r2SCAN gives MnRuSi (Pnma, #62) a net moment of 0.00 μB/atom.

r2SCAN+rVV10 gives K₂MnHf₂Se₆ (C2/m, #12) a net moment of 0.00 μB/atom.

r2SCAN gives Ni₅Pd₄ (I4/mmm, #139) a net moment of 0.61 μB/atom.

r2SCAN gives VPd₅Al (P4/mmm, #123) a net moment of 0.00 μB/atom.

r2SCAN predicts that GdTaSi (P4/nmm, #129) has a net moment of 2.57 μB/atom.

r2SCAN predicts that Y₆Rh₂Sn (Immm, #71) has a net moment of 0.00 μB/atom.

r2SCAN gives Zr3Fe2Rh (P4/mmm) a net moment of 0.20 μB/atom.

r2SCAN+U gives RbTlCoO₃ (P1̄, #2) a net moment of 0.00 μB/atom.